Simulation summary

a single Co adatom on Cu(111) with both in-plane lattice constants reduced by 1.5% was studied in PBEsol (remark: not checked against measurements), where its ΔE_hop, easy direction equals 0.038 eV.